[DFT-r2SCAN] cubic SiC (silicon carbide) in F-43m, Li interstitial at the C-core 30° Shockley partial dislocation, Burgers vector 1/6⟨112⟩, line along ⟨110⟩, glide plane (111), core structure: glide set, with its core atoms paired along the line, one defect per 12.3 Å of line: distance from Li to its nearest atom (in the bulk, charge +1) = 1.89 Å, Löwdin charge of Li (in the bulk, charge +1) = 0.78 e
[DFT-r2SCAN] (10-10) trigonal Ni2Al3 surface in P-3m1, D513 structure, 17.3 Å slab, relaxed in the 1×1 cell, cut between atomic planes 1.16 Å apart, with Al outermost on one side and Ni and Al on the other, on the side cut with Ni and Al outermost, for the Ni atom 0.96 Å below the outermost atom: outward displacement from the bulk site = 0.04 Å, lateral displacement from the bulk site = 0.00 Å, Bader charge = -2.23 e, shortest Ni-Al distance = 2.395 Å
[r2SCAN+rVV10 on r2SCAN geometries] monolayer of MoS2, then modified (S replaced by Cl: 2.9 per nm²), recoil ejection of Mo from the surface, kick along the outward normal to the Mo atom, which has 4 Mo-S and 2 Mo-Cl bonds to the surface and lies 1.90 Å below the highest atom, 1.40 nm² cell at 0 K (remark: not checked against measurements): frozen-atom removal energy (to take neutral Mo far away with every atom frozen) = 9.27 eV
[r2SCAN on HSE06 geometries] BN in F-43m, Mg on B's site next to a vacancy of N, charge +1, spin 1/2, about C3v symmetry, nucleus: N with 4 B at 1.48 to 1.61 Å, 1.48 Å from the atom with the most spin, mean of 3 alike (remark: in a test radical the isotropic part was over 25% off the all-electron value): isotropic ¹⁴N hyperfine coupling a = 1.32 MHz, axial ¹⁴N hyperfine coupling b (A∥ = a + 2b) = 1.49 MHz
[rev-vdW-DF2] BH2 adsorbed on Ir(211) precovered with 1.6 hfac per nm², 1.82 nm² cell, hfac: hexafluoroacetylacetonate (remark: this method missed its lab check on clean surfaces; an adsorbed state may be short-lived): formation energy (against BH3(g) and H2(g)) = -2.17 eV
[RPBE on r2SCAN geometries] fluorinated monoclinic HfO2(-111), with 18.3 F per nm², one impact of a neutral 25 eV Ar atom, incident at 30° from the normal, on a line that passes 1.02 Å from F 1.2 Å above the top and 1.97 Å from F 1.0 Å above the top, slab at 0 K, at the moment of the greatest force on the projectile (remark: not checked against measurements; one trajectory, not a mean): potential energy (relative to the slab at rest and the projectile far away) = 7.35 eV
[DFT-r2SCAN] amorphous Ga2O3 (a-Ga2O3), O atom (bonded to 3 Ga; 3.62 Å from the defect) at an O vacancy with one H 2.5 Å away (charge -1; as H on metal; the missing O was bonded to 3 Ga; the metals nearest to the vacant site are Ga at 1.1 Å, Ga at 1.6 Å, Ga at 2.5 Å, Ga at 3.1 Å and Ga at 3.4 Å) (remark: such values missed their lab check; a learned potential made the glass; metals trap two of the electrons): quadrupole coupling C_Q of ¹⁷O = 5.97 MHz, field-gradient asymmetry η = 0.03
[HSE06 band edges on the r2SCAN+rVV10 line-up] a shorted capacitor of polar (Pca21) ZrO2 (001) between Ti-ended TiN(111) electrodes, 8 cation planes thick, rock-salt TiN strained to fit the film, abrupt single-domain model, polarization counted from cubic fluorite, with 1 O removed for each outermost cation at its top interface, polarized toward the top interface (remark: this method missed its lab check; a band edge is near the Fermi level in r2SCAN+rVV10, so carriers may spill into the film; electrons in the film probably pin an interface's barrier; the film became distorted at an interface): electron barrier (interface that the polarization points away from) = 1.27 eV, electron barrier (interface that the polarization points toward) = 0.55 eV, hole barrier (interface that the polarization points away from) = 4.29 eV, hole barrier (interface that the polarization points toward) = 5.01 eV
[binary-encounter-Bethe (BEB) theory on G0W0 levels//ωB97X-D3(BJ)] gaseous Ga(NH2)(NHtBu)2, name: amidobis(tert-butylamido)gallium (remark: not checked against measurements): electron energy at the peak of the ionization cross section = 74 eV
[HSE06 on r2SCAN geometries] amorphous mixed oxide of indium, gallium and zinc in the atomic proportions 2:1:1, Ga atom (bonded to 5 O; 3.04 Å from the defect) at an O vacancy holding two H (charge 0; as two H on metals; the missing O was bonded to 3 In; nearest metals In at 1.9 Å, In at 2.1 Å, In at 2.3 Å, In at 3.1 Å and Ga at 3.4 Å) (remark: such values missed their lab check; a learned potential made the glass): quadrupole coupling C_Q of ⁷¹Ga = 17.3 MHz
[r2SCAN+rVV10] a shorted capacitor of polar (Pca21) Hf0.5Zr0.5O2 (111) between Ir(111) electrodes, 6 cation planes thick, ordered alloy, fcc Ir strained to fit the film, abrupt single-domain model, polarization counted from cubic fluorite, with 1 O removed for each outermost cation at its top interface, polarized toward the top interface, at the interface that the polarization points away from (remark: not checked against measurements): distance from the film's outermost cations to the electrode's first plane = 2.92 Å, buckling of the electrode's first plane = 0.14 Å, Bader charge of the nearer half of the electrode = 0.52 e/nm², mean Bader charge of the film's outermost O = -1.22 e, greatest height of the film's O beyond its outermost cations = 0.98 Å
[DFT-HSE06] In_Hf point defect close to the interface of amorphous HfO2 on amorphous In2O3, at a depth of 5.4 Å in amorphous HfO2 from interface 1, 7-fold coordinated by O (remark: one site in one model): net spin moment (charge state 0) = 1 μB, length of the In atom's shortest bond, to O (charge state 0) = 2.149 Å, intrinsic atomic orbital (IAO) charge of the In atom (charge state 0) = 1.20 e, largest Hirshfeld spin of one atom, on O (charge state 0) = 0.62 μB
[HSE06 at r2SCAN's lattice] rhombohedral LaAlO3 in R-3c, Hf on Al's site next to interstitial H, charge 0, C1 symmetry, local vibrational mode: the 3rd highest of 3 found about its light atoms: harmonic wavenumber = 1172 cm-1
[r2SCAN-D4//ωB97X-D3(BJ)] post-reactive complex in the gas-phase abstraction reaction of Ti(CH3)Cl3 with SiCl3 to give Ti(CH3)Cl2 and SiCl4, spin multiplicity 2 (remark: not checked against measurements): enthalpy at 298 K relative to the separated reactants = -25.1 kJ/mol
[r2SCAN with half a core hole] amorphous In-Zn oxide (In:Zn = 1:5), O atom (neighbours Zn at 1.94 Å (which has 3 O), Zn at 2.00 Å (4 O), Zn at 2.00 Å (4 O), Zn at 2.09 Å (4 O); 2.35 Å from the defect) at an O vacancy (charge +2; the missing O was bonded to 4 Zn; nearest metals Zn at 2.0 Å, Zn at 2.4 Å, Zn at 2.4 Å, Zn at 2.5 Å and Zn at 3.2 Å), 1 eV broadening, energy scale calibrated to ZnO's measured peak (remark: not checked against measurements; a learned potential made the glass; includes a lasting rearrangement of the glass): peak cross-section of the O K-edge absorption (1st of 3 peaks) = 1.07 Mb, peak cross-section of the O K-edge absorption (2nd of 3 peaks) = 0.99 Mb, peak cross-section of the O K-edge absorption (3rd of 3 peaks) = 0.52 Mb
[ωB97X-D3(BJ)] transition state of the gas-phase ligand exchange Ir(acac)3 + BH3 → IrH(acac)2 + BH2OC(CH3)(CHC(CH3)(O)), singlet path, step 1 of 2; acac: acetylacetonate: Ir-O distance (bond that the reaction breaks) = 2.06 Å, Ir-O Mayer bond order (bond that the reaction breaks) = 0.55, B-H distance (bond that the reaction breaks) = 1.23 Å, B-H Mayer bond order (bond that the reaction breaks) = 0.83, Ir-H distance (bond that the reaction forms) = 2.28 Å, Ir-H Mayer bond order (bond that the reaction forms) = 0.14
[B3LYP-D4/C-PCM] intermediate in the aqueous cleavage of the Hf-N bond of HfF3-NH2 (a cluster model of the oxidised surface of a nitride of Hf) by H3PO4, 3 further explicit waters, etchant at 1 mol/L, a path on which the metal first binds the new group; at this point: with the bond whole and a new group other than water on the metal: Hf-N distance (bond to the leaving group) = 2.357 Å
[HSE06 on r2SCAN geometries] SiC (polytype 4H, P63mc) with 7.6×10²⁰ cm⁻³ of Mn impurities at 1.56% occupancy of the Si sublattice, periodic supercell, dopant charge state q = 0, k site next to 4 C, undoped r2SCAN cell parameters, site point group 3m, SOC not included (remark: not checked against measurements; another form is close in energy, and other methods may prefer it): shift on doping of the lowest level into which the conduction band edge splits (minority spin) = -0.043 eV, spectral weight of the lowest level into which the conduction band edge splits (minority spin) = 81 %, shift on doping of the second-lowest level into which the conduction band edge splits (minority spin) = 0.068 eV, spectral weight of the second-lowest level into which the conduction band edge splits (minority spin) = 12 %
[r2SCAN+rVV10] adsorbed CF2 on an unsupported MoSe2 monolayer, adsorbed without dissociation, 0.66/nm²: shortest nonbonded distance from adsorbate C to surface Se = 3.02 Å, largest change in C-F bond length on adsorption = 0.004 Å
[r2SCAN+rVV10] La,H-codoped polar orthorhombic Hf0.5Zr0.5O2 (Pca2₁) with La on 6.25% of cation sites and H on 3.12% of anion sites, no applied stress, random alloy modelled by one Hf15Zr15La2O62H2 SQS, single-domain, axis convention: 1 the longest axis, 3 parallel to P on the fluorite-referenced branch (remark: not checked against measurements): elastic constant C44 = 90 GPa, elastic constant C55 = 86 GPa, elastic constant C66 = 120 GPa
[rev-vdW-DF2] uncoated rutile-phase TiO2(110), ordered monolayer of the amine C6H7N (R-NH2 → RNH2*, R = phenyl) (remark: not checked against measurements; sensitive to the slab's thickness; a small difference, which magnifies errors): reaction energy per added molecule (on going from 2.61 to 3.49 per nm², negative if favourable) = -0.9 eV
[PBE0-D3(BJ)/SMD//B3LYP-D4] reaction HCl + Zn(OH)(TeH)(H2O)2 → ZnCl(OH)(H2O)2 + TeH2 in aqueous solution, 1 mol dm⁻³ in pure water, undissociated forms, no explicit solvent (remark: checked against only a few measurements): Gibbs energy of reaction at 25 °C = -30.4 kJ/mol
[r2SCAN+rVV10//rev-vdW-DF2] reaction H2* → 2 H* on Al-terminated γ-TiAl(110) precovered with 7.3 I per nm², periodic surface cell of 1.37 square nanometres (remark: the same calculation in rev-vdW-DF2 missed its lab check on clean surfaces' barriers; the surface itself rearranges; counts from the reactant's rearranged layer; the search may have missed a lower arrangement of the layer; may include a further rebuilding of the surface; the saddle is mainly another motion than the bond's breaking; the slab's lower magnetic state isn't used): energy of the transition state relative to the gas-phase reactant = 0.76 eV
[RPBE ΔSCF on r2SCAN+rVV10 geometries] clean TiN(100), Mg atom (bonded to 6 C, and to N of the surface) of intact adsorbed MgCp2, adsorbed at a surface density of 0.86 × 10¹⁴ per cm² (remark: not checked against measurements; partly dissociated, with a bond stretched by over 18%): core-level Mg 2p3/2 binding-energy shift (relative to Mg bonded to 10 C in gaseous MgCp2, after adding the adsorbate-free surface's work function) = -2.45 eV